First-principles data

[r2SCAN meta-GGA] Li2HgSiSe3Te (space group Cm): average nearest-neighbor distance around Li (CN = 4) = 2.581 Å
[HISS] ordered HgS0.2Se0.8 (space group R3m, #160) (remark: doubtful: the gap is so narrow that the bands may be inverted): electron band mass = 0.02 m_0